First-principles data

## monoclinic Al2Ru8TaZr5 in P2/m
PBEsol results
ΔEf: -0.66 eV per atom

## PbZn3SSe3 in Pmm2
PBEsol results
ΔEf: -0.53 eV per atom

## IrRuRh3Pt2 in Cm
vdW-DF-cx results
ΔEf: -0.01 eV per atom

## orthorhombic Ag4Cu3Pt in Pmmm
r2SCAN-L results
remark: doubtful: it includes the strain energy of another functional's geometry
ΔEf: 0.06 eV per atom

## Cu2GeS3 in Fdd2
r2SCAN results
ΔEf: -0.42 eV per atom
experimental value: Cu2GeS3 (Cc): formation enthalpy = -213.7 kJ/mol, or -0.3691 eV/atom (298 K, EMF)

## Mn3Al3Si2Ge in Fmm2
RPA@r2SCAN results
ΔEf: -0.30 eV per atom

## orthorhombic Al5Ir6Zr in Cmmm
PBEsol results
ΔEf: -0.91 eV per atom

## monoclinic Se5TeV3 in Cm
LDA results
remark: doubtful: it includes the strain energy of another functional's geometry
ΔEf: -0.68 eV per atom

## tetragonal ordered MgSn0.5Si0.5As2 in I-4
MS2 results
remark: doubtful: it includes the strain energy of another functional's geometry
ΔEf: -0.36 eV per atom

## tetragonal ordered Hf0.5Ti0.5Ni4 in P4/m
r2SCAN+rVV10 results
ΔEf: -0.26 eV per atom

## monoclinic BeCdHg3STe4 in Pm
r2SCAN+SOC results
remark: doubtful: it includes the strain energy of another functional's geometry
ΔEf: -0.28 eV per atom

## triclinic ordered In0.25Al0.75Sb0.75As0.25 in P1
r2SCAN+SOC results
remark: doubtful: it includes the strain energy of another functional's geometry
ΔEf: -0.31 eV per atom

## monoclinic Ca2Mn3O16Re in Cm
r2SCAN+rVV10 results
ΔEf: -1.78 eV per atom

## monoclinic S4SnTi in P21/c
LDA results
remark: doubtful: it includes the strain energy of another functional's geometry
ΔEf: -0.79 eV per atom

## rhombohedral ordered BaCdPBr0.25Cl0.75 in R3m
LDA results
remark: doubtful: it includes the strain energy of another functional's geometry
ΔEf: -1.26 eV per atom

## NbVW2Ti4C8 in C2/m
SOGGA results
remark: doubtful: it includes the strain energy of another functional's geometry
ΔEf: -0.62 eV per atom